Computed values

1. Cl adatom on bare RuO₂(110): rev-vdW-DF2 distance to the nearest Ru atom (at its lowest site) 2.29 Å, height above the clean surface's outermost atom (at its lowest site) 1.11 Å, Bader charge (at its lowest site) -0.42 e, magnitude of its Hirshfeld spin moment (at its lowest site) 0.01 μB
2. a single Os adatom on Ru(0001): r2SCAN+rVV10 distance to the nearest Ru atom (at its lowest site) 2.34 Å, height above the clean surface's outermost atom (at its lowest site) 1.69 Å, Bader charge (at its lowest site) -0.16 e, magnitude of its Hirshfeld spin moment (at its lowest site) 0.00 μB, energy in the hcp hollow less that in the fcc hollow -0.407 eV